r²SCAN predicts that tetragonal ZrPd₂Si₂ (I4/mmm, tetragonal) has a ρ(300 K) of 21.0 micro-ohm cm. GGA-PBEsol gives cubic ZnMn₂Se₄ (Fd3̄m, cubic) a ρ(300 K) of 94.0 micro-ohm cm. r²SCAN predicts that orthorhombic YPdAl (Pnma, orthorhombic) has a ρ(300 K) of 35.0 micro-ohm cm. r²SCAN gives tetragonal Mg₄In₂N (I4₁/amd, tetragonal) a ρ(300 K) of 12.0 micro-ohm cm. PBEsol + spin-orbit coupling gives tetragonal MgTa₃Ru₄ (I4/mmm, tetragonal) a ρ(300 K) of 46.0 micro-ohm cm. r²SCAN gives orthorhombic PrSn₂ (Cmmm, orthorhombic) a ρ(300 K) of 30.0 micro-ohm cm. r²SCAN gives MoSi2-type Zr₂Cu a ρ(300 K) of 34.0 micro-ohm cm. PBEsol + spin-orbit coupling gives orthorhombic SrSn (Cmcm, orthorhombic) a ρ(300 K) of 44.0 micro-ohm cm. r²SCAN predicts that cubic ScAu₂Al (Fm3̄m, cubic) has a ρ(300 K) of 40.0 micro-ohm cm. PBEsol + spin-orbit coupling gives hexagonal Y₃Mg₃Pt₂Cu (P6̄2m, hexagonal) a ρ(300 K) of 44.0 micro-ohm cm. r²SCAN gives tetragonal ErOs₂Si₂ (I4/mmm, tetragonal) a ρ(300 K) of 18.0 micro-ohm cm. PBEsol + spin-orbit coupling predicts that hexagonal HfPdGa (P6̄2c, hexagonal) has a ρ(300 K) of 210.0 micro-ohm cm. r²SCAN gives monoclinic Sc₄As₂PS (P2/m, monoclinic) a ρ(300 K) of 16.0 micro-ohm cm. r²SCAN gives AlB2-type niobium diboride (P6/mmm, hexagonal) a ρ(300 K) of 10.0 micro-ohm cm. Experimentally, it has a resistivity of 12 μΩ cm (C32, hexagonal). r²SCAN gives orthorhombic Zr₂GaGe₃ (Amm2, orthorhombic) a ρ(300 K) of 21.0 micro-ohm cm. GGA-PBEsol gives PuGe3 (Pm-3m) a ρ(300 K) of 61.0 micro-ohm cm.